Computed values

Compound; Space group; System; Functional; Calculated E_gap [eV]; experiment
cubic InF3; Pm-3m, #221; -; r²SCAN; 4.85; InF3 (R-3c): band gap 8.2 eV
tetragonal ordered Hf0.25Zr0.75SiO; I4mm, #107; -; PBEsol; 0.00; -
rhombohedral Zr2Te3; R-3, #148; under uniaxial strain of +1% in the [0001] direction; PBE; 0.00; -
monoclinic LuInO3; C2/m, #12; constrained to the LuGaO3 lattice; r2SCAN+rVV10; 3.61; -